Cu₂CdPbTe₄ (I-42m) was studied in PET-OMat-S (machine-learned potential), where its formation energy per atom equals -0.18 eV/atom.
A sheet of NbSe₂ was studied in WC, where its mean density of states in a window of roughly ±0.2 eV centred on EF equals 0.697 states/eV per atom.
Within SCAN, B20 RuGe (at 4 GPa) is found to have a mean atomic volume of 13.8 A^3/atom.
HfZrTi₂O₈ (Pm) was studied in GLLB-SC, where its calculated energy gap equals 5.90 eV.
InB₂AlP₄ (Amm2) was studied in DFT (PBE), where its electron effective mass m* equals 0.51 mₑ.
Within MS2, Cr₃V₂N₅ (R-3m) (at 15 GPa) (remark: doubtful) is found to have a net magnetization of 0.50 μB per atom.
Within LAK, PtNi3Ge4 (P4/mmm) (at 15 GPa) is found to have a calculated energy gap of 0.00 eV.
Within DFT (PBEsol), MgCd₃Se₂Te₂ (P3m1) is found to have a formation energy per atom of -0.58 eV/atom.
BaSrHfSnO6 (P4/nmm) was studied in DFT (r2SCAN), where its mean atomic volume equals 14.0 A^3/atom.
SiGe (C2/c) (at 2 GPa) was studied in MACE-MPA-0 (machine-learned potential), where its mean atomic volume equals 21.2 A^3/atom.
AuAg₂In (P3m1) was studied in DFT (PBE), where its lattice parameter a equals 3.086 Å, its unit-cell parameter c equals 9.429 Å, its D_calc equals 11.26 g/cm3, its ⟨dNN⟩ equals 2.922 Å, its minimum first-shell coordination distance d_min of In equals 2.981 Å and its longest In–neighbour distance in the first coordination sphere equals 3.086 Å.
Bi₃Te₂Se (P3m1) (+1% biaxial strain in the (0001) plane) was studied in GFN1-xTB (tight binding), where its mean atomic volume equals 29.6 A^3/atom.
Within RPBE, Sn₆GeC₉ (R3m) is found to have a mean atomic volume of 15.9 A^3/atom.
KLaO₂ (R-3m) (on the lattice of KGdO2) was studied in DFT (PBEsol), where its calculated energy gap equals 3.27 eV.
Cs₅Sr₂As₃ (I4/mmm) (+1.5% biaxial strain in the (100) plane, other dimensions held) was studied in DFT (PBE), where its E_strained − E_unstrained equals 1.831 meV/atom and its mean in-plane stress σ∥ (positive = tensile) equals 0.459 GPa.
CoNi₄Al₇ (P2/m) (at 4 GPa) was studied in DFT (PBEsol), where its mean density of states in a window of roughly ±0.4 eV centred on EF equals 0.463 states/eV per atom.